Calculated properties

Q: What does HSE12s give for PtZn3 [Pmm2] (remark: without LO-TO splitting)?
A: The top optical phonon is 213 cm-1.

Q: What does r²SCAN give for Au3TlTiS4 [P-43m]?
A: The theoretical band gap is 1.0 eV.

Task: estimate the HSE06 result for MgGaTlSe2Te2 [No. 5] (strained +1.5% in shear between [001] and [010]).
Answer: theoretical smallest direct gap 1.298 eV, energy relative to the unstrained cell 0.414 meV/atom and shear stress 0.286 GPa

Task: estimate the PBEsol result for ordered Ba0.75Sr0.25GaSi [No. 187] (ε_[0001] = -0.75%, uniaxial) (remark: doubtful).
Answer: lattice constant a 8.415 Å, shortest distance from Ga to its first shell of neighbours 2.418 Å and longest distance from Ga to its first shell of neighbours 2.442 Å

Q: What does LDA give for GaAl4As4Sb [I-4m2]?
A: The energy of formation is -0.4 eV/atom.

Task: estimate the HSE06 result for Ga4AlBN6 [No. 146].
Answer: energy of formation -0.7 eV/atom

Task: estimate the PBEsol result for CaMgS2O8 [No. 164].
Answer: bulk modulus 80 GPa

Q: What does SevenNet-l3i5 (machine-learned potential) give for Ca2AlTaO6 [No. 225]?
A: The lowest optical phonon at the zone centre (negative if imaginary) is -184.7 cm⁻¹.

Q: What does r²SCAN give for In2Ga5Sb7 [No. 119]?
A: The energy of formation is -0.2 eV/atom.

Task: estimate the r2SCAN+D4 result for lithium azide [No. 166].
Answer: mean electron mass 1.58 m_e

Q: What does r2SCAN+D3(BJ)-ATM give for Ag4Cl3Br [I-42m]?
A: The volume is 27 Å³/atom.

Task: estimate the r2SCAN+rVV10 result for GaSb3Se4Te2 [R3m].
Answer: density of states within about 0.2 eV of the Fermi level 0.056 states/eV per atom